We ran HSE06 hybrid DFT on Mg2CdY3Cu3 (space group Amm2) (-0.75% biaxial strain in the (001) plane) and found that its volume is 21.3 A^3/atom.

When GaIn<sub>7</sub>Te<sub>3</sub>Se<sub>5</sub> (space group No. 156) (external pressure of 4.5 GPa) is calculated with rev-vdW-DF2, the volume is 28.0 A^3/atom.

When CuCo<sub>4</sub>Sc<sub>5</sub> (space group No. 123) is calculated with SG4, the volume is 15.0 A^3/atom.

When NbSeSH (space group No. 160) (uniaxial [11-20] strain of -4.5%) is calculated with PET-OMat-S+D3(BJ) (machine-learned potential), the volume is 15.1 A^3/atom.

We ran SevenNet-0 (machine-learned potential) on CuHf<sub>3</sub> (space group No. 123) and found that its volume is 19.8 A^3/atom.

We ran r2SCAN meta-GGA on AuBaO<sub>2</sub> (space group No. 65) (remark: doubtful: two programs disagree under PBEsol) and found that its volume is 17.8 A^3/atom.

We ran r2SCAN+rVV10 on ordered Co<sub>2</sub>Si<sub>0.5</sub>Ge<sub>0.5</sub> (space group No. 31) and found that its volume is 10.8 A^3/atom.

We ran r2SCAN meta-GGA on AuSi4Sb2 (space group C2/m) and found that its volume is 21.7 A^3/atom.

We ran optB88-vdW on CdZn<sub>2</sub>Mg<sub>3</sub>Se<sub>3</sub>Te<sub>3</sub> (space group No. 8) and found that its volume is 29.1 A^3/atom.

When CsKI2O6 (space group Pm) (+1.5% biaxial strain in the (001) plane) is calculated with GGA-PBEsol, the volume is 18.7 A^3/atom.

When monoclinic Sn3SSeTe (space group No. 8) is calculated with WC (remark: doubtful), the volume is 27.5 A^3/atom.

When CdZn3Se2Te2 (space group Pmm2) is calculated with optB88-vdW, the volume is 28.6 A^3/atom.